First-principles data

DFT-PBE predicts that Mo1 O12 W3 (#25) (uniaxially strained by -2.4% along [010]) (remark: doubtful) has an effective mass of electrons of 0.24 m_0. revPBE+D3(BJ) gives Ag1 Al3 Cu2 O6 (#12) (-1.5% (001) biaxial strain) an effective mass of electrons of 0.62 m_0. r²SCAN+rVV10 gives MoSeS (C2/m) (+2% biaxial strain in the (100) plane, other dimensions held) an effective mass of electrons of 0.63 m_0. WC gives Ag2 Al1 Ga1 Te4 (#82) an effective mass of electrons of 0.07 m_0.